According to r2SCAN+rVV10, antifluorite Rh₂P(111) deposited on orthorhombic GeSe(100) (remark: this method failed a lab check: work of separation) has a work of separation of 1.28 J/m². At the r2SCAN+rVV10 level, tetragonal AgLaOS(001) deposited on orthorhombic Ca₂Si(001) shows a work of separation of 2.01 J/m², a shortest distance across of 2.38 Å and an interface dipole of 2.25 eV.